crystal, symmetry, functional, E_f [eV per atom], lab value
trigonal Cd1 Ge5 Te6, #156, r²SCAN+rVV10, -0.1, -
NaB5C, Pnma, r²SCAN+rVV10, -0.1, -
orthorhombic Ca1 Cl1 N1 Zn1, #63, r2SCAN, -1.4, -
cubic Be1 O4 Rb2 Si1, #216, LDA, -2.7, -
AlB2-type TiB2, P6/mmm, r2SCAN, -1.1, formation enthalpy -324.1 kJ/mol (hexagonal)
orthorhombic Ba1 C8 Na1, #47, r²SCAN+rVV10, 0.0, -
cubic Al1 Cu2 Li1, #225, r²SCAN+rVV10, -0.2, -
orthorhombic chromium diphosphide (CrP2), #36, r2SCAN, -0.3, -
rocksalt stannous selenide, #225, r²SCAN+rVV10, -0.4, SnSe (Pnma): formation enthalpy -88.7 kJ/mol (298.15 K)
orthorhombic As2 Ba2 Cd1, #36, r²SCAN+rVV10, -1.2, -
cubic Ba1 Ca3 O12 Zr4, #204, r2SCAN, -3.6, -